First-principles data

tetragonal Cs2SrMnI2Br4 (I4/mmm) / M06-SX / calculated band gap: 4.84 eV
hexagonal Rh (rhodium metal) (P63/mmc), under biaxial strain of -2% in the (0001) plane / DFT-HSE06 / calculated band gap: 0.00 eV [expt.: unstrained Rh (Fm-3m): band gap 0 eV (a metal, no gap)]
tetragonal ScGa2AlN4 (P-4m2), under biaxial strain of -3% in the (110) plane / WC / calculated band gap: 2.22 eV
monoclinic Ga4PSb3 (Cm), -2.4% equibiaxial strain in (001), other strain components zero / r2SCAN+SOC (remark: doubtful: so small a gap may close between the k-points) / calculated band gap: 0.02 eV
orthorhombic GaAl3 (Cmmm) / DFT (LDA) / calculated band gap: 0.00 eV
trigonal SrMgAg2In2 (P-3m1) / HISS+SOC / calculated band gap: 0.00 eV
rhombohedral Al4PAsSb2 (R3m), +2.4% shear deformation between [1-100] and [11-20] / CAM-B3LYP+SOC / calculated band gap: 3.58 eV
monoclinic Sn2Y2Cu2As3P (Cm) / DFT-HSE06 / calculated band gap: 0.00 eV
triclinic Li2ZnCdIn2Se6 (P1) / PBEsol+D3(BJ) / calculated band gap: 1.11 eV
monoclinic MgLi2SiSSe3 (Cm) / HSE12 / calculated band gap: 3.78 eV
ZnIn2SnO6 (R3), -1.2% uniaxial strain along [0001] / DFT-r2SCAN / calculated band gap: 1.89 eV
Al4AsSb3 (I-42m) / DFT (LDA) / calculated band gap: 0.97 eV